Q: What does transition-state theory on rev-vdW-DF2 on r2SCAN+rVV10 geometries give for one H2 molecule on free-standing graphene with a four-atom hole (one C and its three neighbours) (remark: not checked against measurements; rough, by a factor of ten or more; no tunnelling)?
A: The log10 of the number of permeation-barrier crossings per pore per second from feed gas at 1 bar and 25 °C is -15.6 and the log10 of the number of permeation-barrier crossings per pore per second from feed gas at 1 bar and 400 °C is -3.3.